gas-phase dissociation In(vinyl)3 → In(vinyl)2 + C2H3 by r2SCAN-D4//ωB97X-D3(BJ) (remark: not checked against measurements) -> BDE at 0 K 2.78 eV
amorphous InGaZnO4, O atom (bonded to 1 Ga and 2 Zn; to 1 In, 1 Ga and 2 Zn without the defect; 3.31 Å from the defect) at interstitial H (charge -1; as a hydroxyl; nearest metals In at 2.5 Å, In at 2.5 Å, In at 2.6 Å, Zn at 2.9 Å and Ga at 3.1 Å) by r²SCAN (remark: such values missed their lab check; a learned potential made the glass; metals trap two of the electrons, and in HSE06 such forms are almost never as stable as charge +1; includes a lasting rearrangement of the glass) -> ¹⁷O quadrupolar coupling constant C_Q -3.85 MHz, η$_{Q}$ 0.61